Simulation summary

We ran LAK on r2SCAN geometries on a Ga atom (bonded to 4 O; 3.45 Å from the defect) at an O vacancy (charge +2; the missing O was bonded to 3 In and 1 Ga; nearest metals Ga at 2.2 Å, In at 2.2 Å, In at 2.3 Å, In at 2.6 Å and Ga at 3.4 Å) in amorphous InGaZnO4 (remark: such values missed their lab check; a learned potential made the glass) and found that its NQCC C_Q for Ga-71 is 14.9 MHz.